Calculated properties

| formula | symmetry | case | theory | atomic volume [Å^3/atom] |
|---|---|---|---|---|
| Y₉C | R3̄m | - | r2SCAN meta-GGA | 30.5 |
| Ag3Ge2 | Pmma | - | r2SCAN meta-GGA | 19.8 |
| Mn5SiO12 | Cmmm | - | r2SCAN+U | 9.0 |
| Cu₄WSe₅ | P1̄ | - | r2SCAN+rVV10 | 18.9 |
| Cs₁₀Nb₂Pb₅Sn₄S₈ | Cm | - | r2SCAN+rVV10 | 42.5 |
| Zn₃ScN₃ | R3m | - | r2SCAN meta-GGA | 11.4 |
| Ba₃Nb₂Mo₂O₁₂ | I4̄2d | - | DFT (PBEsol) | 13.4 |
| Li₇GaCr₆O₁₄ | R3̄ | - | r2SCAN+U | 8.8 |
| ZrBe2C2 | P-3m1 | - | r2SCAN+rVV10 | 9.4 |
| Pd₂S | P4̄m2 | spin-restricted | r2SCAN+rVV10 | 16.6 |
| In2GeO2 | P-421m | - | r2SCAN meta-GGA | 19.5 |
| B₂O₂S | P6₃/m | - | r2SCAN+rVV10 | 15.4 |
| Co₂Ni₄B | P2₁/c | - | r2SCAN meta-GGA | 9.8 |
| Sr₂VO₄F | P2₁/c | - | r2SCAN meta-GGA | 16.1 |
| FeMoO₃ | R3c | - | r2SCAN+U | 11.1 |
| LaYFe₂Rh₂GeSi₃ | P4mm | - | DFT (PBEsol) | 16.1 |
| Si2CO2 | P3 | - | r2SCAN+rVV10 | 13.7 |
| CaAuSF | Cmme | - | r2SCAN meta-GGA | 17.8 |
| NiW₂O₇ | Cc | - | r2SCAN+U+rVV10 | 11.0 |
| BaTa5Ni3 | Cmme | - | r2SCAN meta-GGA | 22.1 |
| TbInSb₂ | P6₃/mmc | - | r2SCAN+rVV10 | 29.6 |
| BiTeS4 | P1 | - | r2SCAN+rVV10 | 28.6 |
| Y3FeAl3Si2 | P-62m | - | r2SCAN meta-GGA | 19.1 |
| CuZnCoFeS₄ | P222₁ | - | r2SCAN+rVV10 | 18.2 |
| Nb₇S₉ | R3 | - | r2SCAN+rVV10 | 17.2 |
| SrLaIn₄ | P6̄m2 | - | r2SCAN meta-GGA | 29.9 |
| InThMo₂N₅ | R3 | - | r2SCAN meta-GGA | 13.3 |
| Zn₃N₂ | P6₃/mmc | spin-restricted | r2SCAN meta-GGA | 11.6 |
| BaC₂ | P4₂/mnm | - | r2SCAN+rVV10 | 24.4 |
| Co7Ge | Cmcm | - | r2SCAN meta-GGA | 11.3 |
| Mn₂VO₄ | Cm | - | r2SCAN+U | 11.2 |
| Fe₂Sc₂Sb₂O₉ | Pbam | - | r2SCAN+U+rVV10 | 14.2 |